Task: estimate the a switching path (energies and Berry phases in r2SCAN) result for orthorhombic MgZn4S5 (Cmc2_1).
Answer: intrinsic coercive field 33.1 MV/cm

Task: estimate the a symmetry test for polarity (on r2SCAN+rVV10's structure) result for BaZnO2 (P3121).
Answer: intrinsic coercive field 0 MV/cm

Q: What does a switching path (energies and Berry phases in r2SCAN) give for orthorhombic MgCd2S3 (Cmc2_1)?
A: The intrinsic coercive field is 23.4 MV/cm.

Task: estimate the a switching path (energies and Berry phases in r2SCAN+rVV10) result for trigonal Mg4CdSe5 (P3m1).
Answer: intrinsic coercive field 21.8 MV/cm

Q: What does a switching path (energies and Berry phases in r2SCAN) give for monoclinic NaMgScMoO6 (P2_1)?
A: The intrinsic coercive field is 51.0 MV/cm.

Q: What does a switching path (energies and Berry phases in r2SCAN) give for trigonal MgZn4Se5 (P3m1)?
A: The intrinsic coercive field is 62.3 MV/cm.

Q: What does a switching path (energies and Berry phases in r2SCAN) give for monoclinic NaCaYMoO6 (P2_1)?
A: The intrinsic coercive field is 47.7 MV/cm.